Simulation summary

compound, space group, system, method, E_vac − EF [eV]
dipotassium hexabromoosmate, "C2/m, no. 12", "(001) surface, film thickness 5.9 Å", DFT-PBEsol, 5.12
calcium palladium manganese germanide CaPdMnGe2, "I-4m2, no. 119", "(100) surface, film thickness 4.1 Å", PBEsol+SOC, 3.54